First-principles data

Task: estimate the DFT-r2SCAN result for InPbAg2F8 (P-1, #2).
Answer: In 5s orbital occupancy per atom 0.5, In 5s-band center vs. VBM (occupied states) -6.03 eV, In 5p orbital occupancy per atom 0.5, In 5p-band center vs. VBM (occupied states) -4.58 eV, F 2p orbital occupancy per atom 5.6 and F 2p-band center vs. VBM (occupied states) -3.60 eV

Q: What does DFT-r2SCAN give for Zn2Ir3Y (P6/mmm, #191)?
A: The Y 4d orbital occupancy per atom is 2.1, the yttrium 4d band centre (filled states only, Fermi level at zero) is -2.89 eV, the Ir 5d orbital occupancy per atom is 8.2, the iridium 5d band centre (filled states only, Fermi level at zero) is -2.66 eV, the Zn 3d orbital occupancy per atom is 9.9 and the zinc 3d band centre (filled states only, Fermi level at zero) is -7.36 eV.

Task: estimate the r2SCAN+rVV10 result for nitronium hexafluoroarsenate (C2/m, #12).
Answer: O 2p orbital occupancy per atom 3.9, O 2p-band center vs. VBM (occupied states) -6.45 eV, F 2p orbital occupancy per atom 5.6 and F 2p-band center vs. VBM (occupied states) -1.70 eV

Q: What does r2SCAN+rVV10 give for ScTlLiCl5 (C2/c, #15)?
A: The avg. Bader charge (Li) is 0.90 e, the avg. Bader charge (Tl) is 0.79 e, the avg. Bader charge (Sc) is 2.03 e and the avg. Bader charge (Cl) is -0.74 e.

Q: What does DFT-r2SCAN give for Rh4Zn3In (R-3m)?
A: The elastic constant C11 is 309 GPa, the elastic constant C12 is 135 GPa, the elastic constant C13 is 121 GPa, the elastic constant C33 is 315 GPa, the elastic constant C44 is 69.6 GPa and the elastic constant C14 is -22.9 GPa.

Q: What does DFT-r2SCAN give for Er2(C2O4)(HPO3)2·4H2O (P-1, #2)?
A: The elastic constant C11 is 125 GPa, the elastic constant C12 is 29.9 GPa, the elastic constant C13 is 29.3 GPa, the elastic constant C22 is 132 GPa, the elastic constant C23 is 33.4 GPa and the elastic constant C33 is 82.0 GPa.

Task: estimate the DFT-r2SCAN result for Au2Pd6Zr (P4_2/mnm, #136).
Answer: DOS(E_F) (with SOC) 0.39 per eV per atom

Task: estimate the DFT-HSE06 result for VPu3Na3S8 (R-3m, #166).
Answer: computed energy gap for one spin direction 3.41 eV